At the PBEsol level, a sheet of indium selenide (InSe) (-1.2% uniaxial strain in its plane, at right angles to a shortest lattice vector) (remark: doubtful) shows a harmonic mean of the directional hole effective masses of 3.715 m₀.

According to vdW-DF2, magnesium lanthanum titanium oxide (MgLa2TiO6) (space group P21/c) (remark: doubtful) has a harmonic mean of the directional hole effective masses of 1.364 m₀.